Formula & Symmetry & Case & Functional & N(E) within ~0.2 eV of E$_{F}$ [states/eV per atom] \\
\hline
In2B2Sb3As & P3m1 & - & vdW-DF-cx & 0.188 \\
Hf$_{2}$CN & C2/m & at 4.5 gigapascals & DFT-PBEsol & 0.221 \\
Sc$_{4}$PtNi$_{2}$Sn & R-3m & - & vdW-DF2 & 0.774 \\
Sn$_{2}$Cd$_{3}$STe$_{4}$ & C2/m & cell parameters taken from Sn$_{2}$Ge$_{3}$STe$_{4}$ & DFT (r2SCAN) & 0.154 \\